Within DFT-r2SCAN, GdRbTe2O8 in C2/c, No. 15 is found to have a splitting between the top valence band and the next same-spin band of 0.02 eV.
Within r²SCAN+rVV10, NpAuFrSe3 in Cmcm, No. 63 is found to have an EFG Vzz (Fr) of 15.9 ×10²¹ V/m² and a (Vxx − Vyy)/Vzz at the Fr site of 0.50.
Bi2NbTi8 in C2/m, No. 12 was studied in DFT-r2SCAN, where its 3d-projected local density of states at the Fermi level per eV per titanium atom equals 0.50, its 4d-projected local density of states at the Fermi level per eV per niobium atom equals 0.32, its 6s-projected local density of states at the Fermi level per eV per bismuth atom equals 0.009 and its 6p-projected local density of states at the Fermi level per eV per bismuth atom equals 0.046.
AgCuBrCl2 in P-1 was studied in r²SCAN+rVV10 shifted to the HSE06 gap, where its n (λ = 589 nm, E at 42° to a) equals 2.17, its n (λ = 589 nm, E at 48° to a) equals 3.11 and its RI at 589 nm (vibration direction 46° from b) equals 4.32.